C4Br4S3 (P-1) by PBEsol+D3(BJ) => calculated smallest direct gap 0.983 eV
MnFe2Ni8 (C2/m), uniaxial [100] strain of +1.2% by PBEsol => volume 11 Å³/atom
Sb4GaN4As (I-4m2) by rev-vdW-DF2 (remark: doubtful) => density of states within about 0.2 eV of the Fermi level 0.369 states/eV per atom
MgZn2O3 (P-3m1) by r2SCAN => volume 10 Å³/atom
W2Ru (P-3m1) by PBEsol => density of states within about 0.2 eV of the Fermi level 1.051 states/eV per atom, shear modulus (Hill average) 78.40 GPa, Young's modulus (Hill average) 217.1 GPa, elastic constant C11 463.2 GPa, elastic constant C12 290.9 GPa, elastic constant C13 203.5 GPa
Cd4STe3 (R3m) by PBEsol => formation energy -0.4 eV/atom
WSn3S2Se6 (P2/m) by rev-vdW-DF2 => density of states within about 0.4 eV of the Fermi level 0.363 states/eV per atom
In3GaSe4 (R3m), (0001) in-plane biaxial strain of +1% by rev-vdW-DF2 => energy relative to the unstrained cell 1.234 meV/atom, mean in-plane stress, positive in tension 0.706 GPa
VCo7 (P-6m2) by r2SCAN+rVV10 (remark: doubtful) => density of states within about 0.2 eV of the Fermi level 0.782 states/eV per atom, spin polarisation near the Fermi level -62.03 %, largest spin moment on one atom 1.880 μB
chalcopyrite copper gallium diselenide, strained +2.4% in shear between [110] and [001] by PBEsol => energy relative to the unstrained cell 1.599 meV/atom, shear stress 0.985 GPa
Pb2GeHgTe4 (Cmmm) by HSE06 => density of states within about 0.2 eV of the Fermi level 0.209 states/eV per atom
Cd5Sn3 (P4/mmm), cell parameters taken from In5Sn3 by HSE06 (remark: doubtful: it relaxed to a cell whose proportions differ from the given one's by over 8%) => calculated band gap 0.0 eV
PtHg8 (I4/mmm) by r2SCAN+SOC => volume 22 Å³/atom
Ta3TiRh4Cu16 (P-43m), under an applied pressure of 6 GPa by r2SCAN => density of states within about 0.4 eV of the Fermi level 0.439 states/eV per atom
D019 MoCo3 (P63/mmc), uniaxial [1-100] strain of -3% by r2SCAN => density of states within about 0.2 eV of the Fermi level 0.668 states/eV per atom, spin polarisation near the Fermi level 21.29 %, largest spin moment on one atom 0.809 μB
MgSnSTe (Amm2) by rVV10+SOC => density of states within about 0.2 eV of the Fermi level 0.045 states/eV per atom
Nb2Al (I4/mmm) by PET-OMAD-S (machine-learned potential) => bulk modulus 136 GPa
ZnCuHf2O6 (R3) by rMS-RPBEl => net magnetic moment 0.1 μB/atom
TlPbSbBr6 (P312) by SCAN+rVV10 => hole mass (harmonic mean over directions) 0.594 m_e
C8H8Cl4 (P21/c) by HSEsol+SOC => calculated band gap 4.9 eV
In3Te2S2 (C2/m), cell parameters taken from Y3Te2S2 by PBEsol => calculated band gap 0.0 eV
HfAl3C2N2 (C2/m) by r2SCAN => formation energy -0.5 eV/atom
CuTiS3 (P21/m) by MS0 => density of states within about 0.2 eV of the Fermi level 0.343 states/eV per atom
Ta2ZrS2Se4 (P3m1) by LDA => density of states within about 0.2 eV of the Fermi level 0.612 states/eV per atom